Computed values

We ran ωB97X-D3(BJ) on gaseous ZnBrI (name: bromoiodozinc) and found that its Hirshfeld charge of the zinc atom is 0.46 e, its Hirshfeld charge of the bromine atom is -0.26 e and its Hirshfeld charge of the iodine atom is -0.20 e.
We ran DFT (LDA) on a 5-layer stack of WSe2 in AbA BcB CaC AcA CbC stacking (stacking listed bottom to top, anions in uppercase) (remark: not checked against measurements) and found that its vertical distance between the adjacent surface atomic planes of layers 1 and 2, counted from the bottom is 3.079 Å, its vertical distance between the adjacent surface atomic planes of layers 2 and 3, counted from the bottom is 3.087 Å, its vertical distance between the adjacent surface atomic planes of layers 3 and 4, counted from the bottom is 3.071 Å and its vertical distance between the adjacent surface atomic planes of layers 4 and 5, counted from the bottom is 3.082 Å.
We ran RPBE at r²SCAN's lattice on N on O's site next to Zn on In's site in bixbyite In2O3 in Ia-3 (charge +1, C1 symmetry) and found that its length of the defect's N-O bond is 1.398 Å.
We ran ωB97X-D3(BJ) on gaseous RuCl2(CO)4⁻ (doublet, in loosely held pieces, anion of: tetracarbonyldichlororuthenium) and found that its shortest ruthenium–chlorine distance is 2.420 Å and its shortest ruthenium–carbon distance is 1.867 Å.
We ran transition-state theory on r²SCAN+rVV10 on the reaction SnCl2(g) + H* → SnHCl2* (insertion in a surface bond) at a surface Si atom on (001)-oriented silicon with a chemisorbed hydrogen adlayer (2×1 reconstruction) (in-plane supercell area of 2.36 nm²) (remark: not checked against measurements) and found that its lg(r/s⁻¹) per vacant site for reaction from the gas phase at 400 °C and 1 Torr is -5.3, its lg(r/s⁻¹) per vacant site for reaction from the gas phase at 600 °C and 1 Torr is -3.7, its lg(r/s⁻¹) per vacant site for reaction from the gas phase at 800 °C and 1 Torr is -2.6, its lg(r/s⁻¹) per vacant site for reaction from the gas phase at 1000 °C and 1 Torr is -1.8, its common logarithm of the rate coefficient in s⁻¹ for reaction from the adsorbed state at T = 400 °C is 1.9 and its common logarithm of the rate coefficient in s⁻¹ for reaction from the adsorbed state at T = 600 °C is 4.5.
We ran HSE06-D3(BJ)//r²SCAN+rVV10 on the reaction [C5H7O2]* + MoO2Cl2 → Cl* + [C5H7O2]MoO2Cl at a full inhibitor layer of acetylacetone (enol) (bound by Hacac + NH2* → C5H7O2* + NH3; 3.4 per nm²) on amorphous Si$_3$N$_4$ with 4.3 NH$_2$ and 4.3 NH per 100 Å² of surface (A = 1.16 nm² per cell) (remark: not checked against measurements; its edge-sharing tetrahedra may be unusually reactive; one patch of a glass that a learned potential made; the slab has a lower form) and found that its reaction energy before product desorption, relative to the separated reactants is 0.00 eV and its ΔE, separated reactants → separated products is 0.02 eV.
We ran DFT-HSE06 on Cl on C's site next to a vacancy of C in 4H-SiC in P63mc (on the hexagonal site of C and the hexagonal site of C, net spin 0 μB at charge +1 and 1 μB at charge 0) (remark: such values missed their lab check) and found that its Franck–Condon shift d$_{FC}$ in charge state +1, from the geometry of charge state 0 is 0.70 eV, its mean number of phonons emitted (Huang–Rhys factor) on relaxing in charge state +1 from the charge 0 geometry is 13, its effective phonon energy at charge +1, +1/0 configuration coordinate is 52 meV, its Franck–Condon shift d$_{FC}$ in charge state 0, from the geometry of charge state +1 is 0.44 eV, its mean number of phonons emitted (Huang–Rhys factor) on relaxing in charge state 0 from the charge +1 geometry is 8.4 and its effective phonon energy at charge 0, +1/0 configuration coordinate is 47 meV.
We ran r²SCAN+rVV10 on the reaction CoCp2 → C10H9Co* + H* (by C-H scission; CoCp2 = bis(cyclopentadienyl)cobalt) on clean tungsten (110) surface (A = 1.13 nm² per cell) and found that its minimum possible magnitude of the transition state's imaginary frequency is 601 1/cm and its zero-point correction to the activation energy measured from the separated reactants is -0.17 eV.
When the gas-phase dissociative ionization e⁻ + MgCpH → MgH⁺ + Cp + 2 e⁻ is calculated with PBE0-D3(BJ)//ωB97X-D3(BJ) (remark: not checked against measurements), the thermochemical threshold at 0 K is 10.60 eV.
We ran DFT-r2SCAN on an In atom (bonded to 5 O; 3.91 Å from the defect) at an O vacancy (charge +2; the missing O was bonded to 3 In; nearest metals In at 2.3 Å, In at 2.5 Å, In at 2.7 Å, Ga at 3.2 Å and Ga at 3.6 Å) in low-density a-InGaZnO$_4$ model with ρ = 4.75 g·cm⁻³ (remark: such values missed their lab check, which had only other elements; a learned potential made the glass; the sign means little, as η is near 1) and found that its quadrupole coupling constant C_Q of ¹¹⁵In is 183 MHz and its quadrupolar asymmetry parameter η$_Q$ is 0.98.
When aqueous [Pb(HO2)(H2O)5]⁺ (pentagonal pyramidal, singlet, ligand bound by 1 O, protonated at O; ligand, in any protonation state: peroxide) is calculated with ωB97M-V/SMD//B3LYP-D4 with 12 explicit outer waters, the net IAO charge on the outer-sphere waters is 0.17 e.
When an S atom (bonded to 3 Mo at 2.38 to 2.39 Å; 1.6 Å into the monolayer MoS2 from the interface) in a stack of amorphous HfO2 on monolayer MoS2 is calculated with r²SCAN ΔSCF on HSE06+D3(BJ) geometries (remark: atoms' shifts narrowly missed their lab check; one small model of the interface), the core-level S 2p binding-energy shift (relative to the mean line inside the monolayer MoS2) is 0.00 eV.
When interstitial C in alpha-Al2O3 in R-3c (net spin 1 μB at charge +3 and 0 μB at charge +2) is calculated with DFT-HSE06 (remark: the same atoms are lower as another defect; such values missed their lab check), the Franck–Condon shift d$_{FC}$ in charge state +3, from the geometry of charge state +2 is 2.36 eV, the mean number of phonons emitted (Huang–Rhys factor) on relaxing in charge state +3 from the charge +2 geometry is 51, the effective phonon energy at charge +3, +3/+2 configuration coordinate is 42 meV, the Franck–Condon shift d$_{FC}$ in charge state +2, from the geometry of charge state +3 is 2.73 eV, the mean number of phonons emitted (Huang–Rhys factor) on relaxing in charge state +2 from the charge +3 geometry is 46 and the effective phonon energy at charge +2, +3/+2 configuration coordinate is 55 meV.
When the gas-phase reaction ZnMe2 → ZnMe + Me is calculated with CCSD(T)//PBE0-D3(BJ) (remark: the same calculation in ωB97M-V missed its lab check), the bond dissociation enthalpy at 298 K is 319.9 kJ mol⁻¹.
We ran PBE0-D3(BJ) on the gas-phase reaction NiCp2 + H2 → NiCpH + CpH (remark: not checked against measurements) and found that its reaction enthalpy change, ΔH$_{rxn}$ (298 K) is 151.1 kJ mol⁻¹ and its reaction entropy ΔS$_r$ (298 K, 1 bar) is 84 J/(mol K).
We ran DFT-PBEsol on Al,Nb-codoped polar orthorhombic HfO$_2$ (Pca2₁) with 3.12% Al and 3.12% Nb on the cation sites (zero pressure, one Hf$_{30}$AlNbO$_{64}$ SQS) (remark: not checked against measurements) and found that its one third of the trace of the optical dielectric tensor is 5.17.
When HCl-induced Ga–O cleavage of Ga(OH)$_2$(H$_2$O)–OSn(OH)$_3$ in the aqueous phase (cluster representing an oxide of In, Ga, Zn or Sn, such as IGZO or ITO) (reactants plus 3 explicit H2O, preformed etchant complex conc. 1 M, incoming group attaches to the metal first) is calculated with PBE0-D3(BJ)/SMD//B3LYP-D4 (remark: this method missed its lab check; the vibrations don't confirm a saddle; includes the metal's uptake of water; the metal may hold too few waters; forms with a further bridge, which can be much lower, were left out), the ΔG$_{TS2}$ relative to the free reactants (Ga-O breaking, T = 25 °C) is -69.8 kJ mol⁻¹.
When an In atom (bonded to 4 O at 2.03 to 2.08 Å) in a-In–Ga–Zn–O with cation ratio In:Ga:Zn = 2:1:2 (non-defective cell, melt-quench realization 4) is calculated with HSE06 on r²SCAN geometries (remark: such values missed their lab check, which had only other elements; a learned potential made the glass), the quadrupole coupling constant C_Q of ¹¹⁵In is -182 MHz.
When NiSi (MnP-type) (011) twin GB with N interstitials (solute coverage 1.51 atoms/nm²) is calculated with LAK + Landauer transport (remark: the same calculation in r2SCAN missed its lab check on pure metals' clean boundaries; may not be converged), the solute-induced increase in specific grain boundary resistance is 0.030 fΩ m², the AR is 1.91 fΩ m², the mean electron reflectance is 51.7 % and the specific Landauer conductance (per unit area) is 0.2702 ×10¹⁵ S/m².
When the reaction Ru(tmm)(CO)3 → Ru(tmm)(CO)2* + CO (Ru(tmm)(CO)3 = tricarbonyl(trimethylenemethane)ruthenium) at a full inhibitor layer of aniline (bound by aniline + OH* → C6H6N* + H2O; 2.3 per nm²) on hydroxylated m-ZrO$_2$(-111) slab carrying 4.5 bridging OH per nm² (1.33 nm² periodic slab, gas held at 10 Pa) is calculated with transition-state theory on rev-vdW-DF2//r²SCAN+rVV10 (remark: not checked against measurements; other bonds change too; with estimated vibrations), the log₁₀ of the net reaction rate per surface site (s⁻¹) at 150 °C, side reactions ignored is -18.3, the log₁₀ of the net reaction rate per surface site (s⁻¹) at 250 °C, side reactions ignored is -15.0 and the log₁₀ of the net reaction rate per surface site (s⁻¹) at 350 °C, side reactions ignored is -12.7.
When the gas-phase reaction CH3CH(OH)CH2NCH2 → CH3CHCHNCH2 + H2O is calculated with PBE0-D3(BJ) (remark: the same calculation in ωB97M-V missed its lab check on main-group barriers), the enthalpy of activation at 298 K for a single step is 247.2 kJ mol⁻¹ and the one-step entropy of activation (298 K, 1 bar) is 3 J/(mol K).
When the dissociation of Ta(NH)I$_3$* into Ta(NH)I$_2$* and I* on N-terminated ε-TaN(10-11) is calculated with harmonic transition-state theory on rev-vdW-DF2 (remark: this method missed its lab check on barriers; an earlier saddle may be higher; a reactant or product has no intact minimum), the base-10 logarithm of the per-site reverse rate constant in s⁻¹ at 300 °C and unit coverages is 6.1.
We ran RPBE//rev-vdW-DF2 on CH$_3$C(O)CHCCH$_2$* dissociation to CH$_3$C(CH)O* + CH$_2$C* on NiSi$_2$(111)-Si and found that its reaction barrier measured from the adsorbed reactant is 1.38 eV and its saddle-point energy with respect to the gaseous reactant is -0.16 eV.
We ran rev-vdW-DF2 on the reaction H2O* + Cl* → HCl* + OH* on Ru(0001) (remark: not checked against measurements) and found that its reaction energy relative to isolated adsorbed species, without coadsorbate interactions is 1.48 eV.
When the reaction C5H13O2Si* → C3H7* + C2H6O2Si* at a full inhibitor layer of trimethoxy(propyl)silane (bound by Si(nPr)(OMe)3 → SiC5H13O2* + CH2O* + ½ H2; 2.0 per nm²) on bare Mo(110) (1.54 nm² cell) is calculated with transition-state theory on rev-vdW-DF2//r²SCAN+rVV10 (remark: r2SCAN+rVV10 missed its lab check on layers' densities and losses; a higher saddle may lie on the way; other bonds change too; the products may lie far above their lowest places), the log k$_b$ (base 10, backward reaction, s⁻¹) at 250 °C is 8.1.
When tetrakis(dimethylamido)hafnium adsorbed on a full inhibitor layer of pyridine (bound by pyridine → C5H4N* + ½ H2; 4.7 per nm²) on clean copper (111) surface (A = 1.48 nm² per cell) is calculated with rev-vdW-DF2//r²SCAN+rVV10 (remark: not checked against measurements), the energy change on adsorption of the intact molecule (negative if bound) is -0.55 eV.
When an O atom (bonded to 4 Al at 1.80 to 2.07 Å; 4.6 Å into the amorphous Al2O3 from the interface) in a stack of non-crystalline Al$_2$O$_3$ layer over a non-crystalline InGa$_3$Zn$_2$O$_8$ underlayer is calculated with PBEsol ΔSCF on HSE06 geometries (remark: atoms' shifts narrowly missed their lab check; one small model of the interface; includes this model's interface dipole), the O 1s chemical shift from the average binding energy in the bulk-like region of the amorphous InGa$_3$Zn$_2$O$_8$ is 0.63 eV, the initial-state shift ΔE$_B$ of the O 1s level relative to its mean in the interior of the amorphous InGa$_3$Zn$_2$O$_8$ is -0.50 eV and the final-state (relaxation) component of the O 1s chemical shift referenced to the mean peak position inside the amorphous InGa$_3$Zn$_2$O$_8$ is 1.13 eV.
We ran HSE06-D3(BJ)//r²SCAN+rVV10 on the reaction Ni(acac)* + Cl* → NiCl(acac)(g) at the added Ni atom (originally bonded to 4 Cl) on NiCl$_2$(10-14) plus one NiCl$_2$ unit (surface area of 1.44 nm² per cell) (remark: not checked against measurements) and found that its energy to desorb the etch product is 1.85 eV.
When Ca,Mo-codoped polar orthorhombic HfO$_2$ (Pca2₁) with 6.25% Ca and 6.25% Mo on the cation sites (zero external stress, single Hf$_{28}$Ca$_2$Mo$_2$O$_{64}$ SQS cell, concerted ferroelectric switching by O migration across the cation layers via Pbcm) is calculated with r²SCAN+rVV10 (remark: this method missed its lab check; real films switch at far lower fields), the intrinsic coercive field from the maximum slope of the switching path, forward is 17.2 MV/cm and the intrinsic coercive field from max. dE/dP along the path, backward switching is 16.7 MV/cm.
We ran rev-vdW-DF2 on gaseous YB6C6H36N3, the monomer of Y2(C2H12B2N)6 (C2H12B2N has SMILES [BH3-][N+]([BH3-])(C)C) (from the crystal with space group Pna21, 4 formula units per primitive cell) and found that its permanent electric dipole moment (μ) is 7.78 D.
We ran transition-state theory on ωB97M-V//r²SCAN+rVV10 on the reaction O-H* + O-SiPh(OMe)2* → (O)2SiPh(OMe)* + MeOH (later ligand exchange; following O-H* + SiPh(OMe)3 → O-SiPh(OMe)2* + MeOH; the grafted Si is bonded to one O of the surface) on non-crystalline SiO$_2$ with 4.1 surface OH per nm² (A = 1.45 nm² per surface cell) (remark: r2SCAN+rVV10 missed its lab check on barriers; a lower path may exist; may be largely strain; one patch of a glass that a learned potential made) and found that its log10 k (k in s⁻¹) at 100 °C is -12.1, its log10 k (k in s⁻¹) at 200 °C is -7.0, its log10 k (k in s⁻¹) at 300 °C is -3.7 and its log10 k (k in s⁻¹) at 400 °C is -1.3.
When the reaction RhO(cod)* → RhO* + cod* on Rh(111) (cod: 1,5-cyclooctadiene) is calculated with RPBE//rev-vdW-DF2 (remark: this method puts whole depositions too far uphill), the reaction energy relative to isolated adsorbed species, without coadsorbate interactions is 1.76 eV.